Rh$_\text{Ir}^{0}$ (next to 8 Co and 4 Ni) in Ir$_{2}$RhCo$_{4}$Ni [P4/mmm] (32 atoms/cell) was studied in r2SCAN (remark: doubtful), where its total magnetic moment per cell equals 46.58 Bohr magnetons. Within HSE06, Ge substituting for B in LiBC4N4 [P-43m] (1 in 4) is found to have a total magnetic moment per cell of 1 Bohr magnetons and a largest atomic spin magnetic moment of 0.117 Bohr magnetons. A neutral Sc vacancy (site 4 of 4) in YSc4InN6 [Pm] (24-atom cell) was studied in LDA (remark: doubtful), where its total magnetic moment per cell equals 0.342 Bohr magnetons and its largest atomic spin magnetic moment equals 0.164 Bohr magnetons. A neutral Sc-on-Ir antisite in B2 ScIr [Pm-3m] (32-atom cell) was studied in r2SCAN (remark: doubtful), where its total magnetic moment per cell equals 0.287 Bohr magnetons and its largest atomic spin magnetic moment equals 0.116 Bohr magnetons. Within r2SCAN, Si$_\text{Fe}^{0}$ (next to 2 Mn and 6 Si) in MnFeSi [P3m1] (36 atoms/cell) (remark: not the ground state; doubtful) is found to have a total magnetic moment per cell of 14 Bohr magnetons and a largest atomic spin magnetic moment of 2.761 Bohr magnetons. Within PBEsol+SOC, U$_\text{i}^{0}$ in UCd$_{2}$O$_{5}$ [C2/c] (32 atoms/cell) (remark: doubtful: the moment doesn't fit the electron count, so bands are partly filled on this k-mesh) is found to have a total magnetic moment per cell of 4.51 Bohr magnetons, a largest atomic spin magnetic moment of 1.156 Bohr magnetons and a max. abs. orbital moment on a single atom of 1.370 Bohr magnetons. Zr substituting for Bi in Bi2Al4O9 [Pbam] (1 in 4) was studied in r2SCAN, where its total magnetic moment per cell equals 1 Bohr magnetons and its largest atomic spin magnetic moment equals 0.235 Bohr magnetons. Within r2SCAN+rVV10, Cu$_\text{Mg}$ in MgZn$_{3}$SSe$_{3}$ [Cm] (1/4 substitution) (remark: doubtful: the moment doesn't fit the electron count, so bands are partly filled on this k-mesh) is found to have a total magnetic moment per cell of 0.521 Bohr magnetons and a largest atomic spin magnetic moment of 0.210 Bohr magnetons. Within LAK, Re substituting for Si in SiO2 [P6322] (25% Re) is found to have a total magnetic moment per cell of 1 Bohr magnetons. Cr$_\text{Ga}$ in 3R-silver gallium oxide (x_Cr = 25%) was studied in r2SCAN+SOC, where its total magnetic moment per cell equals 2.999 Bohr magnetons, its largest atomic spin magnetic moment equals 2.872 Bohr magnetons and its max. abs. orbital moment on a single atom equals 0.023 Bohr magnetons. Within r2SCAN, a neutral Al vacancy (next to 4 As) in Al3PAs2 [I-4m2] (30-atom cell) is found to have a total magnetic moment per cell of 2.995 Bohr magnetons, a largest atomic spin magnetic moment of 0.283 Bohr magnetons and a median optical transition energy E$_{med}$ of 4.272 eV. Within PBEsol, Cl$_\text{Se}$ (site 2 of 3) in La$_{3}$MnGaSe$_{7}$ [P6$_{3}$] (1/28 substitution) (remark: not the ground state) is found to have a total magnetic moment per cell of 19 Bohr magnetons and a largest atomic spin magnetic moment of 4.198 Bohr magnetons. Bi$_\text{Cu}$ in a sheet of Cu$_{2}$CrSe$_{4}$ (1/8 substitution) was studied in LDA, where its total magnetic moment per cell equals 2 Bohr magnetons and its largest atomic spin magnetic moment equals 0.913 Bohr magnetons. Within r2SCAN, Mg$_\text{Ag}^{0}$ in CsMgAgS$_{2}$ [Cmme] (30 atoms/cell) is found to have a total magnetic moment per cell of 1 Bohr magnetons and a largest atomic spin magnetic moment of 0.146 Bohr magnetons. Se substituting for N (3-fold site) in CaN6 [Fddd] (2.08% Se) was studied in SOGGA11, where its total magnetic moment per cell equals 1 Bohr magnetons and its largest atomic spin magnetic moment equals 0.265 Bohr magnetons. La$_\text{Ba}$ in BaCrS$_{2}$ [P4/nmm] (1/8 substitution) was studied in mBEEF (remark: doubtful), where its total magnetic moment per cell equals 0.110 Bohr magnetons and its largest atomic spin magnetic moment equals 3.740 Bohr magnetons. Within AM05, Pb$_\text{K}$ in KLaSiS$_{4}$ [P2$_{1}$] (1/4 substitution) is found to have a total magnetic moment per cell of 1 Bohr magnetons and a largest atomic spin magnetic moment of 0.418 Bohr magnetons. Sb substituting for Bi in BiInMn2O6 [R3] (1 in 4) was studied in r2SCAN+rVV10, where its total magnetic moment per cell equals 34 Bohr magnetons and its largest atomic spin magnetic moment equals 4.176 Bohr magnetons. Within r2SCAN+rVV10, Ge$_\text{As}$ in diarsenic trioxide (As$_{2}$O$_{3}$) [C2] (1/12 substitution) is found to have a total magnetic moment per cell of 1 Bohr magnetons and a largest atomic spin magnetic moment of 0.139 Bohr magnetons. Ga$_\text{Sn}$ in Ta$_{2}$SnO$_{6}$ [C2/c] (1/4 substitution) was studied in LMBJ, where its total magnetic moment per cell equals 1 Bohr magnetons and its largest atomic spin magnetic moment equals 0.466 Bohr magnetons. Within PBEsol, Li$_\text{Ga}$ in zinc blende gallium(III) nitride (1/16 substitution) (remark: doubtful: the moment doesn't fit the electron count, so bands are partly filled on this k-mesh) is found to have a total magnetic moment per cell of 0.888 Bohr magnetons and a largest atomic spin magnetic moment of 0.106 Bohr magnetons. Au$_\text{Ni}$ in inverse spinel NFO [Imma] (1/4 substitution) was studied in r2SCAN+rVV10, where its total magnetic moment per cell equals 45 Bohr magnetons and its largest atomic spin magnetic moment equals 4.070 Bohr magnetons. Within HLE17, a neutral Ti-on-Ru antisite (site 2 of 3) in Ti2Ru3Sb2 [R3m] (28-atom cell) is found to have a total magnetic moment per cell of 3.922 Bohr magnetons and a largest atomic spin magnetic moment of 1.345 Bohr magnetons. Within HISS, Re$_\text{Pb}$ in lead monoxide (PbO) [P4/nmm] (1/16 substitution) is found to have a total magnetic moment per cell of 3 Bohr magnetons and a largest atomic spin magnetic moment of 1.444 Bohr magnetons. Nd$_\text{La}$ in rhombohedral lanthanum gallate [R$\bar{3}$c] (1/6 substitution) was studied in TASK, where its total magnetic moment per cell equals 3 Bohr magnetons and its largest atomic spin magnetic moment equals 2.888 Bohr magnetons. Rh$_\text{Ca}$ in davemaoite (calcium metasilicate) [Pm$\bar{3}$m] (1/8 substitution) was studied in PBEsol, where its total magnetic moment per cell equals 3 Bohr magnetons and its largest atomic spin magnetic moment equals 2.159 Bohr magnetons. Co$_\text{Mn}$ in Cs$_{2}$MnF$_{5}$ [P4/mmm] (1/4 substitution) was studied in r2SCAN+rVV10 (remark: not the ground state; doubtful: the moment doesn't fit the electron count, so bands are partly filled on this k-mesh), where its total magnetic moment per cell equals 14.73 Bohr magnetons and its largest atomic spin magnetic moment equals 3.319 Bohr magnetons. V$_\text{Ni}^{0}$ (site 5 of 5) in MnNi$_{14}$As [P4/mmm] (32 atoms/cell) was studied in HSE06, where its total magnetic moment per cell equals 28.04 Bohr magnetons and its largest atomic spin magnetic moment equals 3.996 Bohr magnetons. Within vdW-DF2, Sb$_\text{Se}$ in a sheet of Mg$_{2}$SeI$_{2}$ (1/7 substitution) is found to have a total magnetic moment per cell of 1 Bohr magnetons and a largest atomic spin magnetic moment of 0.251 Bohr magnetons. Cu$_\text{i}^{0}$ in CsCaMnCl$_{6}$ [C2] (27 atoms/cell) was studied in PBEsol, where its total magnetic moment per cell equals 13 Bohr magnetons and its largest atomic spin magnetic moment equals 4.250 Bohr magnetons. Within PBEsol, Pt$_\text{Nb}$ in ferroelectric LN [R3c] (1/8 substitution) is found to have a total magnetic moment per cell of 0.999 Bohr magnetons and a largest atomic spin magnetic moment of 0.350 Bohr magnetons. Within AK13, N substituting for O (site 1 of 3) in Cd2Mn3O8 [C2/m] (1 in 16) (remark: not the ground state; doubtful) is found to have a total magnetic moment per cell of 17 Bohr magnetons and a largest atomic spin magnetic moment of 3.011 Bohr magnetons.